the reaction CH3CH2CH2C* → CH3CH2CHC* + H* on Rh(211) / harmonic transition-state theory on optB88-vdW//rev-vdW-DF2 (remark: the same calculation in rev-vdW-DF2 missed its lab check on barriers) / log10 of the forward rate constant in s⁻¹ at 200 °C: 7.7 / log10 of the forward rate constant in s⁻¹ at 300 °C: 8.6 / log10 of the forward rate constant in s⁻¹ at 400 °C: 9.2 / common logarithm of the rate constant of the back reaction in s⁻¹ per site, at 300 °C and unit coverages: 6.5
Mo(NH3)(PF3)* dissociation to Mo(NH2)(PF3)* and H* on the Mo/N termination of β-Mo2N(001) / harmonic transition-state theory on RPBE//rev-vdW-DF2 / log10 of the forward rate constant in s⁻¹ at 200 °C: 5.4 / log10 of the forward rate constant in s⁻¹ at 300 °C: 6.6 / log10 of the forward rate constant in s⁻¹ at 400 °C: 7.4 / common logarithm of the rate constant of the back reaction in s⁻¹ per site, at 300 °C and unit coverages: 1.8
the reaction acac* + O* → CH3C(O)CHC(CH2)O* + OH* on Ru(0001), acac: acetylacetonate / harmonic transition-state theory on r2SCAN+rVV10//rev-vdW-DF2 (remark: the same calculation in rev-vdW-DF2 missed its lab check on barriers) / log10 of the forward rate constant in site⁻¹ s⁻¹ at 200 °C and unit coverages: 1.2 / log10 of the forward rate constant in site⁻¹ s⁻¹ at 300 °C and unit coverages: 3.3 / log10 of the forward rate constant in site⁻¹ s⁻¹ at 400 °C and unit coverages: 4.8 / common logarithm of the rate constant of the back reaction in s⁻¹ per site, at 300 °C and unit coverages: 3.4
PH* → H* + P* on Si-terminated NiSi2(111) / harmonic transition-state theory on RPBE//rev-vdW-DF2 / log10 of the forward rate constant in s⁻¹ at 200 °C: 12.1 / log10 of the forward rate constant in s⁻¹ at 300 °C: 12.2 / log10 of the forward rate constant in s⁻¹ at 400 °C: 12.4 / common logarithm of the rate constant of the back reaction in s⁻¹ per site, at 300 °C and unit coverages: 7.3
decomposition of adsorbed cyclo[C(CH3)(SiH)CHCHCHCH] to adsorbed cyclo[C(CH3)(Si)CHCHCHCH] and adsorbed H on Si-terminated PtSi(011) (cell axes b < a < c) / harmonic transition-state theory on optB88-vdW//rev-vdW-DF2 (remark: the same calculation in rev-vdW-DF2 missed its lab check on barriers) / log10 of the forward rate constant in s⁻¹ at 200 °C: 8.5 / log10 of the forward rate constant in s⁻¹ at 300 °C: 9.4 / log10 of the forward rate constant in s⁻¹ at 400 °C: 10.0 / common logarithm of the rate constant of the back reaction in s⁻¹ per site, at 300 °C and unit coverages: 7.0
SiFCH3* → SiCH3* + F* step on the Si-terminated IrSi(011) slab (axes b < a < c) / harmonic transition-state theory on RPBE//rev-vdW-DF2 / log10 of the forward rate constant in s⁻¹ at 200 °C: 7.7 / log10 of the forward rate constant in s⁻¹ at 300 °C: 8.6 / log10 of the forward rate constant in s⁻¹ at 400 °C: 9.2 / common logarithm of the rate constant of the back reaction in s⁻¹ per site, at 300 °C and unit coverages: 6.8
the reaction CH2CHC* → CHCHC* + H* on Co(0001) / harmonic transition-state theory on rev-vdW-DF2 (remark: this method missed its lab check on barriers) / log10 of the forward rate constant in s⁻¹ at 200 °C: 9.5 / log10 of the forward rate constant in s⁻¹ at 300 °C: 10.2 / log10 of the forward rate constant in s⁻¹ at 400 °C: 10.7 / common logarithm of the rate constant of the back reaction in s⁻¹ per site, at 300 °C and unit coverages: 8.9
Al(C2H5)* + H* → Al* + C2H6* on Al/Ir-terminated IrAl(110) / harmonic transition-state theory on r2SCAN+rVV10//rev-vdW-DF2 (remark: the same calculation in rev-vdW-DF2 missed its lab check on barriers) / log10 of the forward rate constant in site⁻¹ s⁻¹ at 200 °C and unit coverages: -7.6 / log10 of the forward rate constant in site⁻¹ s⁻¹ at 300 °C and unit coverages: -4.1 / log10 of the forward rate constant in site⁻¹ s⁻¹ at 400 °C and unit coverages: -1.7 / common logarithm of the rate constant of the back reaction in s⁻¹ per site, at 300 °C and unit coverages: 4.5